Relaxed structures from a DFT study of CHOH adsorbed on Ir(111) precovered with 2.9 PF3 per nm²

They can include metastable forms and reference structures, such as a clean host or a free molecule. Learned potentials proposed many of the starting structures, and made any amorphous part.

A slab (CF9H2Ir96OP3), relaxed in rev-vdW-DF2 with the first 64 atoms held:
112
Lattice="10.9144 0 0 -5.4572 9.4522 0 0 0 27.5" pbc="T T F"
Ir 1.364 0.788 6
Ir 4.093 0.788 6
Ir 6.822 0.788 6
Ir 9.55 0.788 6
Ir 0 3.151 6
Ir 2.729 3.151 6
Ir 5.457 3.151 6
Ir 8.186 3.151 6
Ir -1.364 5.514 6
Ir 1.364 5.514 6
Ir 4.093 5.514 6
Ir 6.822 5.514 6
Ir -2.729 7.877 6
Ir 0 7.877 6
Ir 2.729 7.877 6
Ir 5.457 7.877 6
Ir 0 0 8.228
Ir 2.729 0 8.228
Ir 5.457 0 8.228
Ir 8.186 0 8.228
Ir -1.364 2.363 8.228
Ir 1.364 2.363 8.228
Ir 4.093 2.363 8.228
Ir 6.822 2.363 8.228
Ir -2.729 4.726 8.228
Ir 0 4.726 8.228
Ir 2.729 4.726 8.228
Ir 5.457 4.726 8.228
Ir -4.093 7.089 8.228
Ir -1.364 7.089 8.228
Ir 1.364 7.089 8.228
Ir 4.093 7.089 8.228
Ir 0 1.575 10.456
Ir 2.729 1.575 10.456
Ir 5.457 1.575 10.456
Ir 8.186 1.575 10.456
Ir -1.364 3.938 10.456
Ir 1.364 3.938 10.456
Ir 4.093 3.938 10.456
Ir 6.822 3.938 10.456
Ir -2.729 6.301 10.456
Ir 0 6.301 10.456
Ir 2.729 6.301 10.456
Ir 5.457 6.301 10.456
Ir -4.093 8.665 10.456
Ir -1.364 8.665 10.456
Ir 1.364 8.665 10.456
Ir 4.093 8.665 10.456
Ir 1.364 0.788 12.684
Ir 4.093 0.788 12.684
Ir 6.822 0.788 12.684
Ir 9.55 0.788 12.684
Ir 0 3.151 12.684
Ir 2.729 3.151 12.684
Ir 5.457 3.151 12.684
Ir 8.186 3.151 12.684
Ir -1.364 5.514 12.684
Ir 1.364 5.514 12.684
Ir 4.093 5.514 12.684
Ir 6.822 5.514 12.684
Ir -2.729 7.877 12.684
Ir 0 7.877 12.684
Ir 2.729 7.877 12.684
Ir 5.457 7.877 12.684
Ir 5.462 0.008 14.91
Ir -1.361 2.361 14.893
Ir 1.37 2.373 14.908
Ir 4.101 2.357 14.905
Ir 6.817 2.353 14.911
Ir -2.721 4.733 14.91
Ir 0.01 4.721 14.901
Ir 2.722 4.716 14.907
Ir 5.459 4.723 14.895
Ir -4.082 7.083 14.909
Ir -1.37 7.08 14.908
Ir 1.368 7.086 14.895
Ir 4.101 7.096 14.907
Ir -2.727 9.449 14.892
Ir 2.741 9.446 14.905
Ir 5.453 9.44 14.908
Ir 0.009 1.577 17.063
Ir 2.727 1.554 17.068
Ir 8.212 1.584 17.066
Ir -1.353 3.91 17.068
Ir 6.828 3.932 17.062
Ir 4.106 3.95 17.065
Ir 0.031 6.308 17.064
Ir 2.729 6.294 17.064
Ir 5.462 6.272 17.064
Ir 1.365 8.64 17.064
Ir -4.071 8.675 17.068
Ir -1.361 8.658 17.063
Ir 5.465 1.57 17.297
Ir 1.373 3.939 17.333
Ir -2.719 6.294 17.304
Ir 4.101 8.657 17.306
C 1.365 3.934 19.238
P 5.451 1.585 19.45
H 0.997 2.1 19.5
P -2.689 6.28 19.456
P 4.105 8.612 19.454
H 1.539 4.842 19.838
O 1.163 2.916 20.044
F 5.098 0.266 20.23
F 6.765 1.958 20.23
F 4.47 2.553 20.212
F 7.305 5.273 20.238
F -1.342 5.968 20.212
F 4.706 7.367 20.208
F -3.075 7.586 20.244
F 2.744 8.691 20.242
F 10.333 0.279 20.259

A slab (CF9H2Ir96OP3), relaxed in rev-vdW-DF2 with the first 64 atoms held:
112
Lattice="10.9144 0 0 -5.4572 9.4522 0 0 0 27.5" pbc="T T F"
Ir 1.364 0.788 6
Ir 4.093 0.788 6
Ir 6.822 0.788 6
Ir 9.55 0.788 6
Ir 0 3.151 6
Ir 2.729 3.151 6
Ir 5.457 3.151 6
Ir 8.186 3.151 6
Ir -1.364 5.514 6
Ir 1.364 5.514 6
Ir 4.093 5.514 6
Ir 6.822 5.514 6
Ir -2.729 7.877 6
Ir 0 7.877 6
Ir 2.729 7.877 6
Ir 5.457 7.877 6
Ir 0 0 8.228
Ir 2.729 0 8.228
Ir 5.457 0 8.228
Ir 8.186 0 8.228
Ir -1.364 2.363 8.228
Ir 1.364 2.363 8.228
Ir 4.093 2.363 8.228
Ir 6.822 2.363 8.228
Ir -2.729 4.726 8.228
Ir 0 4.726 8.228
Ir 2.729 4.726 8.228
Ir 5.457 4.726 8.228
Ir -4.093 7.089 8.228
Ir -1.364 7.089 8.228
Ir 1.364 7.089 8.228
Ir 4.093 7.089 8.228
Ir 0 1.575 10.456
Ir 2.729 1.575 10.456
Ir 5.457 1.575 10.456
Ir 8.186 1.575 10.456
Ir -1.364 3.938 10.456
Ir 1.364 3.938 10.456
Ir 4.093 3.938 10.456
Ir 6.822 3.938 10.456
Ir -2.729 6.301 10.456
Ir 0 6.301 10.456
Ir 2.729 6.301 10.456
Ir 5.457 6.301 10.456
Ir -4.093 8.665 10.456
Ir -1.364 8.665 10.456
Ir 1.364 8.665 10.456
Ir 4.093 8.665 10.456
Ir 1.364 0.788 12.684
Ir 4.093 0.788 12.684
Ir 6.822 0.788 12.684
Ir 9.55 0.788 12.684
Ir 0 3.151 12.684
Ir 2.729 3.151 12.684
Ir 5.457 3.151 12.684
Ir 8.186 3.151 12.684
Ir -1.364 5.514 12.684
Ir 1.364 5.514 12.684
Ir 4.093 5.514 12.684
Ir 6.822 5.514 12.684
Ir -2.729 7.877 12.684
Ir 0 7.877 12.684
Ir 2.729 7.877 12.684
Ir 5.457 7.877 12.684
Ir -1.36 2.369 14.913
Ir 1.372 2.36 14.884
Ir 4.098 2.369 14.909
Ir 6.827 2.36 14.883
Ir -2.721 4.721 14.915
Ir -0.001 4.719 14.915
Ir 2.74 4.72 14.911
Ir 5.452 4.72 14.91
Ir -4.087 7.094 14.909
Ir -1.358 7.085 14.883
Ir 1.368 7.094 14.909
Ir 4.099 7.084 14.883
Ir -5.447 9.446 14.914
Ir -2.731 9.443 14.911
Ir 0.008 9.446 14.914
Ir 2.725 9.445 14.913
Ir 0.023 1.567 17.065
Ir 2.733 1.58 17.066
Ir 5.474 1.573 17.07
Ir 8.186 1.578 17.067
Ir 1.386 3.922 17.072
Ir 6.827 3.924 17.067
Ir -2.708 6.293 17.065
Ir 0.003 6.304 17.067
Ir 2.753 6.292 17.063
Ir 5.454 6.299 17.073
Ir 4.107 8.65 17.066
Ir -1.351 8.65 17.066
Ir -1.348 3.929 17.304
Ir 4.108 3.925 17.33
Ir -4.076 8.655 17.311
Ir 1.379 8.657 17.308
C 4.093 3.938 19.235
P -1.351 3.931 19.455
H 4.295 5.797 19.495
P -4.061 8.636 19.459
P 1.387 8.658 19.457
H 3.98 3.021 19.835
O 4.204 4.97 20.042
F 7.46 0.431 20.229
F 1.857 0.467 20.246
F -0.762 2.695 20.23
F 8.198 4.04 20.228
F -0.574 5.061 20.227
F 2.148 7.516 20.232
F -3.171 7.586 20.222
F 5.509 8.377 20.242
F 0.024 8.574 20.241

A slab (CF9H2Ir96OP3), relaxed in rev-vdW-DF2 with the first 64 atoms held:
112
Lattice="10.9144 0 0 -5.4572 9.4522 0 0 0 27.5" pbc="T T F"
Ir 1.364 0.788 6
Ir 4.093 0.788 6
Ir 6.822 0.788 6
Ir 9.55 0.788 6
Ir 0 3.151 6
Ir 2.729 3.151 6
Ir 5.457 3.151 6
Ir 8.186 3.151 6
Ir -1.364 5.514 6
Ir 1.364 5.514 6
Ir 4.093 5.514 6
Ir 6.822 5.514 6
Ir -2.729 7.877 6
Ir 0 7.877 6
Ir 2.729 7.877 6
Ir 5.457 7.877 6
Ir 0 0 8.228
Ir 2.729 0 8.228
Ir 5.457 0 8.228
Ir 8.186 0 8.228
Ir -1.364 2.363 8.228
Ir 1.364 2.363 8.228
Ir 4.093 2.363 8.228
Ir 6.822 2.363 8.228
Ir -2.729 4.726 8.228
Ir 0 4.726 8.228
Ir 2.729 4.726 8.228
Ir 5.457 4.726 8.228
Ir -4.093 7.089 8.228
Ir -1.364 7.089 8.228
Ir 1.364 7.089 8.228
Ir 4.093 7.089 8.228
Ir 0 1.575 10.456
Ir 2.729 1.575 10.456
Ir 5.457 1.575 10.456
Ir 8.186 1.575 10.456
Ir -1.364 3.938 10.456
Ir 1.364 3.938 10.456
Ir 4.093 3.938 10.456
Ir 6.822 3.938 10.456
Ir -2.729 6.301 10.456
Ir 0 6.301 10.456
Ir 2.729 6.301 10.456
Ir 5.457 6.301 10.456
Ir -4.093 8.665 10.456
Ir -1.364 8.665 10.456
Ir 1.364 8.665 10.456
Ir 4.093 8.665 10.456
Ir 1.364 0.788 12.684
Ir 4.093 0.788 12.684
Ir 6.822 0.788 12.684
Ir 9.55 0.788 12.684
Ir 0 3.151 12.684
Ir 2.729 3.151 12.684
Ir 5.457 3.151 12.684
Ir 8.186 3.151 12.684
Ir -1.364 5.514 12.684
Ir 1.364 5.514 12.684
Ir 4.093 5.514 12.684
Ir 6.822 5.514 12.684
Ir -2.729 7.877 12.684
Ir 0 7.877 12.684
Ir 2.729 7.877 12.684
Ir 5.457 7.877 12.684
Ir 0.007 0.004 14.908
Ir 8.189 0 14.882
Ir 1.36 2.347 14.916
Ir -1.348 2.365 14.929
Ir 4.094 2.359 14.896
Ir 6.834 2.366 14.897
Ir -2.733 4.733 14.89
Ir -0.003 4.716 14.91
Ir 2.731 4.736 14.912
Ir 5.462 4.728 14.885
Ir -4.089 7.09 14.888
Ir -1.363 7.09 14.917
Ir 1.365 7.084 14.902
Ir 4.087 7.084 14.899
Ir -2.716 9.44 14.906
Ir -0.008 9.44 14.914
Ir 5.449 6.314 17.044
Ir 2.764 1.582 17.07
Ir 5.485 1.604 17.067
Ir 8.171 1.555 17.065
Ir -1.318 3.923 17.091
Ir 1.39 3.928 17.066
Ir 4.116 3.915 17.073
Ir 0.022 6.279 17.058
Ir -4.083 8.633 17.061
Ir 1.387 8.678 17.065
Ir 4.085 8.662 17.058
Ir 6.813 3.942 17.203
Ir -2.751 6.279 17.168
Ir 0.018 1.544 17.319
Ir 2.736 6.298 17.31
Ir -1.352 8.654 17.292
C 7.718 5.018 18.719
O -1.979 4.398 19.209
P -1.308 8.609 19.445
P 0.05 1.361 19.455
P 2.782 6.294 19.46
H 7.104 5.356 19.568
H 8.722 3.578 19.707
F 5.462 9.397 20.138
F 4.877 0.307 20.233
F 4.129 5.953 20.204
F -0.637 7.388 20.18
F 2.437 7.612 20.248
F -1.13 2 20.32
F 1.24 1.967 20.285
F 1.846 5.311 20.253
F -2.659 8.617 20.255

A slab (CF9H2Ir96OP3), relaxed in rev-vdW-DF2 with the first 64 atoms held:
112
Lattice="10.9144 0 0 -5.4572 9.4522 0 0 0 27.5" pbc="T T F"
Ir 1.364 0.788 6
Ir 4.093 0.788 6
Ir 6.822 0.788 6
Ir 9.55 0.788 6
Ir 0 3.151 6
Ir 2.729 3.151 6
Ir 5.457 3.151 6
Ir 8.186 3.151 6
Ir -1.364 5.514 6
Ir 1.364 5.514 6
Ir 4.093 5.514 6
Ir 6.822 5.514 6
Ir -2.729 7.877 6
Ir 0 7.877 6
Ir 2.729 7.877 6
Ir 5.457 7.877 6
Ir 0 0 8.228
Ir 2.729 0 8.228
Ir 5.457 0 8.228
Ir 8.186 0 8.228
Ir -1.364 2.363 8.228
Ir 1.364 2.363 8.228
Ir 4.093 2.363 8.228
Ir 6.822 2.363 8.228
Ir -2.729 4.726 8.228
Ir 0 4.726 8.228
Ir 2.729 4.726 8.228
Ir 5.457 4.726 8.228
Ir -4.093 7.089 8.228
Ir -1.364 7.089 8.228
Ir 1.364 7.089 8.228
Ir 4.093 7.089 8.228
Ir 0 1.575 10.456
Ir 2.729 1.575 10.456
Ir 5.457 1.575 10.456
Ir 8.186 1.575 10.456
Ir -1.364 3.938 10.456
Ir 1.364 3.938 10.456
Ir 4.093 3.938 10.456
Ir 6.822 3.938 10.456
Ir -2.729 6.301 10.456
Ir 0 6.301 10.456
Ir 2.729 6.301 10.456
Ir 5.457 6.301 10.456
Ir -4.093 8.665 10.456
Ir -1.364 8.665 10.456
Ir 1.364 8.665 10.456
Ir 4.093 8.665 10.456
Ir 1.364 0.788 12.684
Ir 4.093 0.788 12.684
Ir 6.822 0.788 12.684
Ir 9.55 0.788 12.684
Ir 0 3.151 12.684
Ir 2.729 3.151 12.684
Ir 5.457 3.151 12.684
Ir 8.186 3.151 12.684
Ir -1.364 5.514 12.684
Ir 1.364 5.514 12.684
Ir 4.093 5.514 12.684
Ir 6.822 5.514 12.684
Ir -2.729 7.877 12.684
Ir 0 7.877 12.684
Ir 2.729 7.877 12.684
Ir 5.457 7.877 12.684
Ir 8.189 0.009 14.912
Ir 1.367 2.373 14.91
Ir 4.102 2.364 14.89
Ir 6.833 2.352 14.909
Ir 9.549 2.355 14.907
Ir -2.719 4.725 14.892
Ir 0.013 4.715 14.906
Ir 2.723 4.717 14.902
Ir 5.457 4.734 14.913
Ir -1.365 7.097 14.908
Ir 1.372 7.089 14.892
Ir 4.105 7.078 14.907
Ir 6.817 7.08 14.911
Ir -2.719 9.439 14.906
Ir -0.006 9.443 14.908
Ir -5.448 9.451 14.89
Ir 0.025 1.557 17.066
Ir 2.745 1.575 17.065
Ir 5.448 1.583 17.065
Ir -1.358 3.948 17.064
Ir 4.104 3.915 17.065
Ir 6.842 3.93 17.065
Ir -2.709 6.276 17.062
Ir 0.024 6.292 17.067
Ir 2.716 6.307 17.062
Ir 1.386 8.643 17.062
Ir -4.097 8.674 17.068
Ir 4.115 8.656 17.066
Ir 8.201 1.569 17.293
Ir 1.38 3.939 17.327
Ir 5.471 6.292 17.299
Ir -1.349 8.656 17.301
C 1.4 3.927 19.233
P 8.207 1.585 19.446
H 1.572 2.064 19.485
P 5.449 6.279 19.452
P -1.355 8.608 19.451
H 1.33 4.846 19.837
O 1.498 2.89 20.034
F 8.572 0.269 20.229
F 6.889 1.944 20.225
F 9.178 2.562 20.209
F 6.375 5.275 20.232
F 4.106 5.964 20.214
F -1.955 7.361 20.202
F 5.836 7.587 20.238
F 0.007 8.687 20.237
F 3.331 0.273 20.256

A slab (CF9H2Ir96OP3), relaxed in rev-vdW-DF2 with the first 64 atoms held:
112
Lattice="10.9144 0 0 -5.4572 9.4522 0 0 0 27.5" pbc="T T F"
Ir 1.364 0.788 6
Ir 4.093 0.788 6
Ir 6.822 0.788 6
Ir 9.55 0.788 6
Ir 0 3.151 6
Ir 2.729 3.151 6
Ir 5.457 3.151 6
Ir 8.186 3.151 6
Ir -1.364 5.514 6
Ir 1.364 5.514 6
Ir 4.093 5.514 6
Ir 6.822 5.514 6
Ir -2.729 7.877 6
Ir 0 7.877 6
Ir 2.729 7.877 6
Ir 5.457 7.877 6
Ir 0 0 8.228
Ir 2.729 0 8.228
Ir 5.457 0 8.228
Ir 8.186 0 8.228
Ir -1.364 2.363 8.228
Ir 1.364 2.363 8.228
Ir 4.093 2.363 8.228
Ir 6.822 2.363 8.228
Ir -2.729 4.726 8.228
Ir 0 4.726 8.228
Ir 2.729 4.726 8.228
Ir 5.457 4.726 8.228
Ir -4.093 7.089 8.228
Ir -1.364 7.089 8.228
Ir 1.364 7.089 8.228
Ir 4.093 7.089 8.228
Ir 0 1.575 10.456
Ir 2.729 1.575 10.456
Ir 5.457 1.575 10.456
Ir 8.186 1.575 10.456
Ir -1.364 3.938 10.456
Ir 1.364 3.938 10.456
Ir 4.093 3.938 10.456
Ir 6.822 3.938 10.456
Ir -2.729 6.301 10.456
Ir 0 6.301 10.456
Ir 2.729 6.301 10.456
Ir 5.457 6.301 10.456
Ir -4.093 8.665 10.456
Ir -1.364 8.665 10.456
Ir 1.364 8.665 10.456
Ir 4.093 8.665 10.456
Ir 1.364 0.788 12.684
Ir 4.093 0.788 12.684
Ir 6.822 0.788 12.684
Ir 9.55 0.788 12.684
Ir 0 3.151 12.684
Ir 2.729 3.151 12.684
Ir 5.457 3.151 12.684
Ir 8.186 3.151 12.684
Ir -1.364 5.514 12.684
Ir 1.364 5.514 12.684
Ir 4.093 5.514 12.684
Ir 6.822 5.514 12.684
Ir -2.729 7.877 12.684
Ir 0 7.877 12.684
Ir 2.729 7.877 12.684
Ir 5.457 7.877 12.684
Ir 0.002 0.005 14.908
Ir 2.737 0.001 14.884
Ir 5.462 0.013 14.918
Ir 8.187 0.005 14.877
Ir -1.353 2.363 14.93
Ir 1.365 2.353 14.914
Ir 4.107 2.362 14.91
Ir 6.823 2.363 14.923
Ir -0.002 4.71 14.906
Ir 2.734 4.733 14.916
Ir 5.464 4.72 14.884
Ir 8.178 4.725 14.89
Ir -1.359 7.082 14.897
Ir 1.372 7.084 14.906
Ir 4.087 7.083 14.901
Ir 6.82 7.086 14.891
Ir 5.453 6.319 17.046
Ir 8.205 1.542 17.062
Ir 2.754 1.553 17.067
Ir -1.314 3.923 17.094
Ir 1.385 3.934 17.065
Ir 4.109 3.937 17.067
Ir 0.005 6.301 17.062
Ir -4.057 8.635 17.064
Ir -1.376 8.632 17.073
Ir 1.38 8.659 17.065
Ir 4.087 8.661 17.067
Ir 6.825 3.976 17.175
Ir -2.724 6.302 17.197
Ir 0.03 1.541 17.318
Ir 5.479 1.573 17.297
Ir 2.735 6.296 17.308
C 7.728 5.021 18.722
O -1.989 4.364 19.215
P 5.472 1.621 19.446
P 0.133 1.401 19.455
P 2.757 6.301 19.458
H 7.114 5.36 19.571
H 8.679 3.54 19.694
F 0.288 0.002 20.158
F 6.806 1.993 20.219
F 1.262 2.163 20.242
F 4.52 2.614 20.21
F 1.835 5.299 20.245
F 4.104 5.998 20.218
F 2.367 7.612 20.237
F 5.127 0.321 20.258
F -1.094 1.911 20.33

A slab (F9Ir96P3), relaxed in rev-vdW-DF2 with the first 64 atoms held:
108
Lattice="10.9144 0 0 -5.4572 9.4522 0 0 0 27.5" pbc="T T F"
Ir 1.364 0.788 6
Ir 4.093 0.788 6
Ir 6.822 0.788 6
Ir 9.55 0.788 6
Ir 0 3.151 6
Ir 2.729 3.151 6
Ir 5.457 3.151 6
Ir 8.186 3.151 6
Ir -1.364 5.514 6
Ir 1.364 5.514 6
Ir 4.093 5.514 6
Ir 6.822 5.514 6
Ir -2.729 7.877 6
Ir 0 7.877 6
Ir 2.729 7.877 6
Ir 5.457 7.877 6
Ir 0 0 8.228
Ir 2.729 0 8.228
Ir 5.457 0 8.228
Ir 8.186 0 8.228
Ir -1.364 2.363 8.228
Ir 1.364 2.363 8.228
Ir 4.093 2.363 8.228
Ir 6.822 2.363 8.228
Ir -2.729 4.726 8.228
Ir 0 4.726 8.228
Ir 2.729 4.726 8.228
Ir 5.457 4.726 8.228
Ir -4.093 7.089 8.228
Ir -1.364 7.089 8.228
Ir 1.364 7.089 8.228
Ir 4.093 7.089 8.228
Ir 0 1.575 10.456
Ir 2.729 1.575 10.456
Ir 5.457 1.575 10.456
Ir 8.186 1.575 10.456
Ir -1.364 3.938 10.456
Ir 1.364 3.938 10.456
Ir 4.093 3.938 10.456
Ir 6.822 3.938 10.456
Ir -2.729 6.301 10.456
Ir 0 6.301 10.456
Ir 2.729 6.301 10.456
Ir 5.457 6.301 10.456
Ir -4.093 8.665 10.456
Ir -1.364 8.665 10.456
Ir 1.364 8.665 10.456
Ir 4.093 8.665 10.456
Ir 1.364 0.788 12.684
Ir 4.093 0.788 12.684
Ir 6.822 0.788 12.684
Ir 9.55 0.788 12.684
Ir 0 3.151 12.684
Ir 2.729 3.151 12.684
Ir 5.457 3.151 12.684
Ir 8.186 3.151 12.684
Ir -1.364 5.514 12.684
Ir 1.364 5.514 12.684
Ir 4.093 5.514 12.684
Ir 6.822 5.514 12.684
Ir -2.729 7.877 12.684
Ir 0 7.877 12.684
Ir 2.729 7.877 12.684
Ir 5.457 7.877 12.684
Ir 5.463 0.008 14.915
Ir 1.37 2.355 14.896
Ir 4.109 2.353 14.908
Ir 6.818 2.353 14.915
Ir 9.545 2.358 14.898
Ir -2.727 4.735 14.911
Ir -0.004 4.728 14.887
Ir 2.739 4.726 14.895
Ir 5.469 4.724 14.893
Ir -4.084 7.084 14.908
Ir -1.372 7.084 14.91
Ir 1.367 7.096 14.898
Ir 4.103 7.102 14.911
Ir -2.722 9.444 14.893
Ir 2.739 9.446 14.909
Ir 5.451 9.437 14.912
Ir 0.021 1.589 17.065
Ir 2.717 1.571 17.071
Ir 8.215 1.588 17.07
Ir -1.335 3.918 17.072
Ir 1.372 3.936 17.078
Ir 6.826 3.934 17.066
Ir 4.09 3.952 17.067
Ir 0.034 6.287 17.067
Ir 2.729 6.279 17.069
Ir 5.462 6.271 17.068
Ir 1.364 8.635 17.068
Ir -4.069 8.677 17.07
Ir -1.363 8.66 17.066
Ir 5.463 1.571 17.296
Ir -2.715 6.293 17.307
Ir 4.101 8.659 17.298
P 5.454 1.585 19.452
P -2.689 6.292 19.462
P 4.103 8.636 19.454
F 5.093 0.266 20.226
F 10.287 0.334 20.237
F 6.776 1.944 20.223
F 4.486 2.56 20.212
F 7.318 5.271 20.239
F -1.34 6.01 20.215
F 4.742 7.413 20.209
F -3.103 7.596 20.235
F 2.733 8.672 20.226
